MVS predicts that a film with its surfaces parallel to the (100) planes of Al2IrTi (about 8 Å thick, with Pt for the outermost Al) has a density of states N(E) averaged over approximately E_F ± 0.2 eV of 0.463 states/eV per atom. PBEsol+DMFT gives the Al5Mn2V (100) surface (#139) (3.8 Å film) a calculated VBM–CBM gap of 0.0 eV. DFT (LDA) predicts that Cd2SSe3Sn (#1) (remark: doubtful: it includes the strain energy of another functional's geometry) has a Cd2SnSe4–Cd2SnS4 mixing energy (I-4 endmembers as reference) of 1.629 meV per atom. DFT (LDA) gives AuHf3Sb2Zr3 (#157) a density of states N(E) averaged over approximately E_F ± 0.4 eV of 0.680 states/eV per atom. DFT-PBEsol gives Sb substituting for Se (next to 3 Mg and 1 Zn) in Mg2CdZn2Se5 (Imm2) (2.86% Sb) a total spin magnetic moment of the cell of 1 μ_B and a maximum spin magnetic moment on a single atom of 0.260 μ_B. DFT-r2SCAN gives the AsAuBi (001) surface (#198) (13.1 Å film) a specific surface energy of 0.4 J/m². PET-OMAD-S+D3(BJ) (machine-learned potential) predicts that Cl6InLi2Rb (#148) has an atomic volume of 26 Å^3/atom. DFT-HSE06 gives a film with its surfaces parallel to the (100) planes of Ni2PdZr2 (about 10 Å thick (on the ordered crystal's own axes)) a calculated VBM–CBM gap of 0.0 eV.